First-principles data

rev-vdW-DF2 run on TiPtSSe3 (No. 12) finished: mean Ti–neighbor distance (6 nearest neighbors) = 2.544 Å
r²SCAN run on TiSnGe4Si2O16 (No. 25) finished: mean Ti–neighbor distance (6 nearest neighbors) = 1.947 Å